Calculated properties

Q: What does PBEsol+U+SOC give for Br incorporated on the Cl sublattice (6-fold site) in Li6FeCl8 [Fm-3m] (doped with 12.5% bromine) (remark: doubtful: the run may have ended in a false, metastable or unconverged electronic or spin state)?
A: The magnitude of the largest atomic orbital magnetic moment is 0.572 μ_B.

Q: What does PBEsol+SOC give for Mo incorporated on the Al sublattice (13-fold site) in Fe3Al2Si3 [P-1] (substitution level 1/8)?
A: The magnitude of the largest atomic orbital magnetic moment is 0.009 μ_B.

Q: What does PBEsol+SOC give for the (110) facet of L21 TiFe2Ga (8.1-Å-thick slab) (remark: doubtful)?
A: The magnitude of the largest atomic orbital magnetic moment is 0.072 μ_B.

Q: What does PBEsol+SOC give for Ga incorporated on the Fe sublattice (next to 8 Fe) in D03-ordered Fe3Al (doped with 16.7% gallium)?
A: The magnitude of the largest atomic orbital magnetic moment is 0.053 μ_B.

Q: What does PBEsol+SOC give for the (11-20) surface of NdAlH6 [R-3m] (15.7 Å film) (remark: doubtful: differences from other cells or methods may come from unequal k-meshes, smearings or other settings)?
A: The magnitude of the largest atomic orbital magnetic moment is 1.740 μ_B.

Task: estimate the PBEsol+SOC result for the (10-10) facet of MnNiSe2 [P-3m1] (9.4-Å-thick slab) (remark: doubtful).
Answer: magnitude of the largest atomic orbital magnetic moment 0.079 μ_B

Task: estimate the PBEsol+SOC result for the (010) surface of UCoGe [Pnma] (4.3 Å film) (remark: doubtful: differences from other cells or methods may come from unequal k-meshes, smearings or other settings).
Answer: magnitude of the largest atomic orbital magnetic moment 0.347 μ_B